We ran GGA-PBE on GaAl2N3 (Immm) and found that its average volume per atom is 8.9 Å³ per atom.

When Cs4MnAs2Cl12 (R-3m) is calculated with GGA-PBE, the largest on-site spin moment is 4.220 μ_B and the harmonic mean of the directional hole effective masses is 1.361 m_e.

We ran GGA-PBEsol on hexagonal Al1 Be1 (P-6m2) (12 GPa) and found that its calculated electronic band gap is 0.00 eV.

We ran rev-vdW-DF2 on AlP (P-6m2) and found that its elastic modulus C13 is 27.20 GPa, its elastic modulus C33 is 21.75 GPa, its elastic modulus C44 is 10.19 GPa and its Hill-averaged Poisson ratio is 0.429.

When monoclinic NaOH (under biaxial strain of -2% in the (001) plane) is calculated with PBE+D4, the calculated smallest direct gap is 3.196 eV.

We ran GGA-PBEsol on cubic Co1 Nb1 Pb1 (F-43m) and found that its calculated electronic band gap is 0.96 eV.

When trigonal Cl1 N1 Pb1 Zn1 (P3m1) is calculated with PBE+D3(BJ), the CBM effective mass is 0.34 m_e.

We ran MACE-MPA-0 (machine-learned potential) on hexagonal Ag1 Ni1 Rh6 (P-6m2) and found that its ΔE_f is 0.19 eV/atom.

When Ca2ZrTiO6 (I4/m) (on the lattice of Sr2ZrTiO6) is calculated with GGA-PBEsol, the mean nearest-neighbor separation is 2.095 Å and the mean distance d_avg of the 12 nearest atoms from the Ca site is 2.842 Å.

When a 2D sheet of Mo1 Se4 W1 is calculated with HSEsol, the calculated smallest direct gap is 1.990 eV.

We ran HSE06@PBE on trigonal Al1 Ga1 In2 P4 (P3m1) and found that its calculated smallest direct gap is 1.356 eV.

When trigonal Hf2 V1 (P-3m1) (under biaxial strain of +2% in the (0001) plane) is calculated with PW91, the density of states N(E) averaged over approximately E_F ± 0.2 eV is 1.046 states/eV per atom.

When orthorhombic O4 Ti1 W1 (Cmmm) (under biaxial strain of +2% in the (010) plane) is calculated with r²SCAN, the average volume per atom is 11.1 Å³ per atom.

When tetragonal Rh2 Ti1 W1 (P4/mmm) (under biaxial strain of -0.8% in the (001) plane) is calculated with CHGNet 0.3.0 (machine-learned potential), the average volume per atom is 15.0 Å³ per atom.

When LaGaGe (P-6m2) is calculated with MACE-MPA-0 (machine-learned potential) (remark: without LO-TO splitting), the highest Γ-point phonon frequency is 242 cm-1.

When rhombohedral Mg1 S4 Se1 Zn4 (R3m) is calculated with GGA-PBEsol, the ΔE_f is -0.89 eV/atom.

When MgSiO3 ilmenite is calculated with GLLB-SC, the calculated smallest direct gap is 9.555 eV. Measurements on MgSiO3 (enstatite, Pbca) find a band gap of 8.8 eV (300 K, normal-incidence specular reflectance).

We ran r²SCAN on monoclinic Au1 Co1 Ni2 Si4 (Pm) (under biaxial strain of -3% in the (001) plane) and found that its average volume per atom is 12.6 Å³ per atom.

When a 2D sheet of Mo1 S1 Se1 is calculated with HSE (remark: doubtful: the step to a band edge, which was taken from another method's bands, may not hold here), the work function Φ is 5.10 eV.

When CuAu-ordered Ga2PAs (P-4m2) (uniaxial [001] strain of -0.5%) is calculated with PET-OMat-S+D3(BJ) (machine-learned potential), the average volume per atom is 21.5 Å³ per atom.

We ran GGA-PBEsol on rhombohedral Ge1 Si3 Sn4 (R3m) (under biaxial strain of +1% in the (0001) plane) and found that its density of states N(E) averaged over approximately E_F ± 0.2 eV is 0.179 states/eV per atom, its E_strain is 1.446 meV atom⁻¹ and its mean in-plane normal stress in the tension-positive convention is 0.912 GPa.

We ran GGA-PBE on monoclinic Ge2 Si1 (C2/m) (8 GPa) and found that its maximum first-shell bond length around silicon is 2.364 Å and its volume change is -8.812 %.

We ran LDA on Hf2Nb2CrN5 (I4/mmm) (-1.2% biaxial strain in the (001) plane) and found that its magnetic moment is 0.21 μB/atom.

When CrCuSeTe (P3m1) (-0.8% uniaxial strain along [0001]) is calculated with MACE-MPA-0 (machine-learned potential), the E_strain is 0.199 meV atom⁻¹ and the σ (uniaxial, tension positive) is -0.385 GPa.